a free-standing (101) film of 8 cation layers cut from polar orthorhombic (Pca21) ZrO2 (polar axis c, 1×2 cell, with 1 × (O²⁻ added on the positive face and O²⁻ taken off on the negative face) per 74 Å² cell) was studied in r²SCAN+rVV10 (remark: not checked against measurements), where its effective coordination number (ECN) in cation layer 7, counting from the positively polarised face equals 6.2 and its effective coordination number (ECN) in cation layer 8, counting from the positively polarised face equals 5.0.
Within r²SCAN+rVV10, an unsupported (101) nanosheet comprising 10 cationic layers of orthorhombic Pca21-HfO2 (polar axis c, bare) (remark: not checked against measurements; it may have no barrier to the lower form; only metastable) is found to have an effective coordination number (ECN) in cation layer 7, counting from the positively polarised face of 6.5, an effective coordination number (ECN) in cation layer 8, counting from the positively polarised face of 6.5, an effective coordination number (ECN) in cation layer 9, counting from the positively polarised face of 6.1 and an effective coordination number (ECN) in cation layer 10, counting from the positively polarised face of 4.9.
an unsupported (011) nanosheet comprising 8 cationic layers of orthorhombic Pca21-Hf0.5Zr0.5O2 (polar axis c, Hf and Zr in alternate planes, in-plane lattice relaxed, with areas as cut, with 1 × (OH⁻ added on the positive face and H⁺ added on the negative face) per 37 Å² cell) was studied in r²SCAN+rVV10 (remark: not checked against measurements), where its effective coordination number (ECN) in cation layer 7, counting from the positively polarised face equals 6.8 and its effective coordination number (ECN) in cation layer 8, counting from the positively polarised face equals 5.3.
Within r²SCAN+rVV10, a free-standing (0001) film of 10 cation layers cut from wurtzite (P63mc) GaN (2×2 cell, with 3 × (F⁻ added on the positive face and H⁺ added on the negative face) per 35 Å² cell) (remark: not checked against measurements) is found to have an effective coordination number (ECN) in cation layer 7, counting from the positively polarised face of 4.0, an effective coordination number (ECN) in cation layer 8, counting from the positively polarised face of 4.0, an effective coordination number (ECN) in cation layer 9, counting from the positively polarised face of 4.0 and an effective coordination number (ECN) in cation layer 10, counting from the positively polarised face of 4.0.
a free-standing (110) film of 16 cation layers cut from zinc blende (F-43m) AlN (indexed on a 4.4 × 4.4 × 4.4 Å cell, bare) was studied in r²SCAN+rVV10 (remark: not checked against measurements), where its effective coordination number (ECN) in cation layer 7 from the surface, top and bottom averaged equals 4.0 and its effective coordination number (ECN) in cation layer 8 from the surface, top and bottom averaged equals 4.0.
Within r²SCAN+rVV10, a free-standing rutile (P42/mnm) TiO2(001) slab with 10 cation layers (at -2% biaxial strain, bare) (remark: not checked against measurements) is found to have a layer-resolved ECoN, cation layer 7 from the higher-E_vac surface of 5.4, a layer-resolved ECoN, cation layer 8 from the higher-E_vac surface of 5.3, a layer-resolved ECoN, cation layer 9 from the higher-E_vac surface of 4.8 and a layer-resolved ECoN, cation layer 10 from the higher-E_vac surface of 3.9.
an isolated slab of 10 cation layers cut parallel to the (010) plane of β-Ga2O3 (space group C2/m) (indexed on a 12.2 × 3.0 × 5.8 Å cell, with 3 HCl taken up on each face per 69 Å² cell) was studied in r²SCAN+rVV10 (remark: not checked against measurements; sensitive to the arrangement of H), where its layer-resolved ECoN, cation layer 7 from the higher-E_vac surface equals 4.9, its layer-resolved ECoN, cation layer 8 from the higher-E_vac surface equals 4.9, its layer-resolved ECoN, cation layer 9 from the higher-E_vac surface equals 4.8 and its layer-resolved ECoN, cation layer 10 from the higher-E_vac surface equals 4.2.